Simulation summary

* tetragonal LaVO4 [I41/amd], -1% uniaxial strain along [100]: PBEsol calculated E<sub>g</sub>^dir 3.059 eV
* ZnMgRh<sub>2</sub>Ti<sub>2</sub> [C2/m, #12]: SCAN+rVV10 density of electronic states g(E) within roughly 0.2 eV on either side of the Fermi level 0.642 states/eV per atom
* TiMgBr<sub>6</sub> [R-3, #148]: vdW-DF3-opt1 calculated band gap 1.12 eV
* Co<sub>2</sub>Ta [Fd-3m, #227]: optPBE-vdW calculated band gap 0.00 eV